Simulation summary

Calculations on GeSi₂N₄ in I-42d with DFT-r2SCAN yield a formation energy of -0.83 eV/atom. With DFT (LDA), we obtain for Sn₂WMoS₈ in Pmm2 a volume of 19.1 Å3/atom. Calculations on ZrO2 in Pca21 (+1.6% uniaxial strain along [001]) with DFT-PBE (remark: doubtful) yield a conduction-band effective mass of 1.32 m_e. Calculations on CaPbHf₂O₆ in P4/mmm with DFT-PBE (remark: doubtful) yield a conduction-band effective mass of 0.71 m_e.